Calculated properties

crystal, system, method, remark, initial-state O 1s binding-energy shift (relative to its element's mean in the defect-free film) [eV], initial-state O 1s binding-energy shift (relative to the same atom without the defect) [eV]
low-density amorphous structure of InGaZnO4 at 5.53 grams per cubic centimetre, "O atom (bonded to 1 In, 1 Ga and 2 Zn; 2.51 Å from the defect) at an O vacancy holding one H (charge +1; as H on metal; the missing O was bonded to 2 In, 1 Ga and 1 Zn; nearest metals Ga at 1.7 Å, Zn at 2.0 Å, In at 2.6 Å, In at 2.9 Å and Ga at 3.2 Å)", DFT (r2SCAN), "not checked against measurements; a learned potential made the glass; without the cell's charged background, about 0.2 eV higher per unit of positive charge; with the core hole its sign may differ", 0.35, 0.28